MoO₂(C₂H₅)I* + H* → MoO₂I* + C₂H₆* on Mo(110) by rev-vdW-DF2 (remark: this method puts whole depositions too far uphill; a bond is so stretched that an adsorbate may be little more than its pieces) -> reaction energy with each species adsorbed separately 0.25 eV
pristine Ru(0001), reaction [C4H9S]* + CoCp(CO)2 → C5H5* + [C4H9S]Co(CO)2 (CoCp(CO)2 = dicarbonyl(cyclopentadienyl)cobalt) at a full inhibitor layer of butanethiol (bound by BuSH → C4H9S* + ½ H2; 5.7 per nm²), 1.57 nm² periodic slab model by optB88-vdW//r2SCAN+rVV10 (remark: not checked against measurements; other bonds change too) -> energy of the separated products relative to the separated reactants 2.42 eV
amorphous SiO₂ with 4.1×10¹⁴ OH/cm², reaction C3H9OSi* + H* → C3H10OSi at a full inhibitor layer of hexamethyldisilazane (bound by SiMe3(NHSiMe3) + H* → SiC3H9* + SiC3H11N; 2.8 per nm²), 1.45 nm² periodic slab model by ωB97M-V//r2SCAN+rVV10 (remark: r2SCAN+rVV10 missed its lab check on layers' densities and losses; one patch of a glass that a learned potential made; the slab has a lower form) -> reaction energy excluding product desorption 1.45 eV, energy of reaction to the separated products 2.17 eV, by-product desorption energy 0.72 eV